1. Mg3Sb2O8 [Cmce, #64]: mBJ (remark: doubtful) harmonic mean of the directional hole effective masses 3.175 m_e
2. AgAu2AsS4 [Pmn21, #31]: PBEsol (remark: doubtful) harmonic mean of the directional hole effective masses 0.733 m_e
3. C2H2N2Se [Pnma, #62]: LDA harmonic mean of the directional hole effective masses 2.757 m_e
4. ordered Mo0.75W0.25Te2 [Imm2, #44], -0.75% biaxial strain parallel to (010): rev-vdW-DF2 (remark: doubtful) harmonic mean of the directional hole effective masses 0.658 m_e
5. CuVF6 [R-3, #148]: LDA (remark: doubtful) harmonic mean of the directional hole effective masses 1.197 m_e
6. CdIn2SiO6 [R3], +4.5% uniaxial strain along [0001]: r2SCAN harmonic mean of the directional hole effective masses 2.285 m_e, strain-induced change in total energy 14.57 meV per atom, uniaxial tensile stress (negative in compression) 9.574 GPa
7. Ba2CdO3 [I4/mmm, #139], fixed Sr2CdO3 cell: MS2 harmonic mean of the directional hole effective masses 0.884 m_e
8. MgSn2Br6 [C2/m, #12]: GLLB-SC harmonic mean of the directional hole effective masses 1.267 m_e
9. barium pyroarsenate [C2/m, #12]: r2SCAN harmonic mean of the directional hole effective masses 3.202 m_e
10. RbMg4As3 [P4/mmm, #123]: LMBJ harmonic mean of the directional hole effective masses 0.901 m_e
11. CaAl2S4 [I422], +1.6% uniaxial strain along [100], other dimensions held: HSE06 (remark: doubtful) harmonic mean of the directional hole effective masses 1.072 m_e
12. CsRbSn2O3 [R-3m, #166], [1-100]–[0001] shear strain: +3.6%: r2SCAN harmonic mean of the directional hole effective masses 0.263 m_e, strain-induced change in total energy 1.581 meV per atom, shear stress τ 0.561 GPa